Calculated properties

[PBE] TiN (Fm-3m), on the lattice of ZrN: mean distance to the nearest neighbour = 2.297 Å, mean distance from the Ti site to its 6 nearest neighbours = 2.297 Å
[SevenNet-0 (machine-learned potential)] BaSrNbTiO6 (#99), (001) biaxial strain, ε = -1.2%: volume = 13.2 Å³/atom
[PBE] CdPbAs2 (#115): lattice constant a = 4.467 Å, lattice constant c = 6.248 Å, density = 6.252 g/cm³, mean distance to the nearest neighbour = 2.700 Å, shortest distance from As to its first shell of neighbours = 2.674 Å, longest distance from As to its first shell of neighbours = 2.779 Å
[HSE06@PBE] ordered Ge0.5Si0.5O2 (#14), +1% [010] uniaxial strain: calculated smallest direct gap = 4.932 eV